tetragonal AuAg [P4/mmm, #123] (1/1 superlattice) was studied in r2SCAN+rVV10, where its c-axis resistivity–mean free path product equals 10.18 10⁻¹⁶ Ω m².